Calculated properties

crystal; case; functional; remark; result
clean (0001) surface of ruthenium; "reaction AlEt3 → AlEt2* + Et* (AlEt3 = triethylaluminium) at a full inhibitor layer of (dimethylamino)trimethylsilane (bound by SiMe3(NMe2) → SiC5H14N* + ½ H2; 1.9 per nm²), less one molecule per cell,, cell footprint 1.57 nm², gas pressure set to 10 Pa"; transition-state theory on optB88-vdW//r2SCAN+rVV10; "not checked against measurements; with estimated vibrations"; "Arrhenius activation energy of the surface reaction starting from the adsorbed state at 250 °C 0.09 eV; lg(k/s⁻¹) for the reaction starting from the adsorbed state, 250 °C 12.2; lg(r_f / s⁻¹) per site, reverse reaction excluded, T = 250 °C 4.3"
amorphous SiO2 surface with an OH density of 4.1 nm⁻²; "reaction C11H19O2* + H2O → Hthd + OH* at a full inhibitor layer of 2,2,6,6-tetramethyl-3,5-heptanedione (enol) (bound by Hthd + OH* → C11H19O2* + H2O; 1.4 per nm²), cell footprint 1.45 nm², gas pressure set to 10 Pa"; transition-state theory on optB88-vdW//r2SCAN+rVV10; "r2SCAN+rVV10 missed its lab check on layers' densities and losses; one patch of a glass that a learned potential made; the reference surface relaxed to a lower form; the slab has a lower form"; "Arrhenius activation energy of the surface reaction starting from the adsorbed state at 250 °C 1.11 eV; lg(k/s⁻¹) for the reaction starting from the adsorbed state, 250 °C 0.5; decadic logarithm of the reverse reaction rate constant, k in s⁻¹, at 250 °C 2.1; k_B T² d ln k_des/dT for the gaseous product at 250 °C 0.90 eV; log10(k_des/s⁻¹) of the gaseous product at 250 °C 9.5; decadic logarithm of the reaction probability per incident molecule at 250 °C -11.5"
hydroxylated m-ZrO2(-111) with 4.5 × 10¹⁴ bridging OH/cm²; "reaction C6H11O* + H2 → C6H12O + H* at a full inhibitor layer of 3-hexyne (bound by hexyne + H* → C6H11*; 3.0 per nm²), cell footprint 1.33 nm², gas pressure set to 10 Pa"; transition-state theory on optB88-vdW//r2SCAN+rVV10; "r2SCAN+rVV10 missed its lab check on layers' densities and losses; a higher saddle may lie on the way"; "Arrhenius activation energy of the surface reaction starting from the adsorbed state at 250 °C 1.27 eV; lg(k/s⁻¹) for the reaction starting from the adsorbed state, 250 °C -0.8; decadic logarithm of the reverse reaction rate constant, k in s⁻¹, at 250 °C 12.5; decadic logarithm of the reaction probability per incident molecule at 250 °C -18.6"
amorphous HfO2 surface with an OH density of 6.7 nm⁻²; reaction O-H* + Ru(dmpd)2 → O-Ru(dmpd)* + Hdmpd (Ru(dmpd)2 = bis(2,4-dimethylpentadienyl)ruthenium), cell footprint 1.19 nm², gas pressure set to 10 Pa; transition-state theory on optB88-vdW//r2SCAN+rVV10; "r2SCAN+rVV10 missed its lab check on sticking probabilities; an approximate top, which may be no true saddle; one patch of a glass that a learned potential made; the saddle may be that of another motion"; "Arrhenius activation energy of the surface reaction starting from the adsorbed state at 250 °C 1.34 eV; lg(k/s⁻¹) for the reaction starting from the adsorbed state, 250 °C -0.3; decadic logarithm of the reverse reaction rate constant, k in s⁻¹, at 250 °C 9.4; decadic logarithm of the reaction probability per incident molecule at 250 °C -4.1"